When InPdPtY [F-43m] is calculated with PET-MAD-S 1.6 (machine-learned potential), the bulk modulus B is 109 GPa.

When InPd₇Ge₂ [I4/mmm] is calculated with PET-OMAD-S (machine-learned potential), the bulk modulus B is 158 GPa.

We ran GFN1-xTB (tight binding) on AlGa₂In₂N₅ [Cm] and found that its bulk modulus B is 89 GPa.

We ran DFT-PBEsol on EuBaH₂Cl₂ [Imma] and found that its bulk modulus B is 40 GPa.

When IrMgSrO₆ [P312] is calculated with DFT-PBEsol, the bulk modulus B is 83 GPa.

When InSc₂Si₂ [P4/mbm] is calculated with DFT-r2SCAN, the bulk modulus B is 94 GPa.

When InK₃F₄ [R3m] is calculated with PET-MAD-S 1.6+D3(BJ) (machine-learned potential), the bulk modulus B is 30 GPa.

We ran DFT-PBEsol on Al₄Mn₄WCr₃Mo₄ [P-43m] and found that its bulk modulus B is 220 GPa.

When Zn₄SSeTe₂ [Amm2] is calculated with Stillinger-Weber (force field), the bulk modulus B is 82 GPa.

When RhNbTaTi [F-43m] is calculated with MACE-MPA-0 (machine-learned potential), the bulk modulus B is 244 GPa.

When WMo₄NbCN₅ [Pm] is calculated with PET-MAD-S 1.6 (machine-learned potential), the bulk modulus B is 262 GPa.

When Al5GaP5As [P1] is calculated with DFT-PBEsol, the bulk modulus B is 84 GPa.

We ran DFT-PBEsol on Ni₂PtPdSi₄ [Pm] and found that its bulk modulus B is 186 GPa.

We ran DFT-PBEsol on ZnSr₂Ba₂ [I4/mmm] and found that its bulk modulus B is 15 GPa.

We ran DFT-PBEsol on Ti₂AlKO₆ [C2/c] and found that its bulk modulus B is 75 GPa.

We ran SevenNet-l3i5 (machine-learned potential) on ordered Pb₄Se₁.₅S₁.₅ [C2/m] and found that its bulk modulus B is 27 GPa.

When Hg₂CdTe₃ [Cmc2₁] is calculated with DFT-r2SCAN, the bulk modulus B is 40 GPa.

We ran DFT-PBEsol on Zn₉Zr₂Y [R-3m] and found that its bulk modulus B is 105 GPa.

When HfPdNi [I4mm] is calculated with PET-OMat-S (machine-learned potential), the bulk modulus B is 154 GPa.

When Y₄TeSe₂ [R-3m] is calculated with DFT-PBEsol, the bulk modulus B is 68 GPa.

When Al₂CuSc₃ [P4/mmm] is calculated with DFT-PBEsol, the bulk modulus B is 86 GPa.

When AgZnPd₁₀ [C2/m] is calculated with DFT-r2SCAN, the bulk modulus B is 172 GPa.

When GaIn₅Zn₂Sr₂ [Amm2] is calculated with DFT-r2SCAN, the bulk modulus B is 49 GPa.

When In₆Au₃Ba₃Si₂Ge [Fmm2] is calculated with PET-OMat-S (machine-learned potential), the bulk modulus B is 49 GPa.

We ran PET-OMat-S (machine-learned potential) on Ti3FeIr2 [P4/mmm] and found that its bulk modulus B is 199 GPa.

When HgCd₂MgTe₄ [I-4] is calculated with DFT-r2SCAN, the bulk modulus B is 40 GPa.

When BiSbSe₄ [P-1] is calculated with PET-MAD-S 1.6+D3(BJ) (machine-learned potential), the bulk modulus B is 24 GPa.

We ran DFT-PBEsol on Al₂NiTi [Cmcm] and found that its bulk modulus B is 137 GPa.

We ran DFT-HSE06 on RbLiCdTe2 [I-4m2] and found that its bulk modulus B is 19 GPa.

We ran PET-OMat-S (machine-learned potential) on Pd₂AgCo₃Sb₆ [R-3] and found that its bulk modulus B is 97 GPa.

When ordered Mg₀.₅Cd₀.₅O [Pmmn] is calculated with DFT-PBEsol, the bulk modulus B is 149 GPa.

When PtTe₅ [P2/m] is calculated with DFT-PBEsol, the bulk modulus B is 45 GPa.